Computed values

When V2TaC2 (space group C2/c) is calculated with PBEsol, the frequency of the lowest Γ-point optical mode (negative values denote imaginary frequencies) is 146.6 cm-1, the electron-phonon coupling constant λ is 0.334 and the 300 K electron mean free path is 5.596 nm.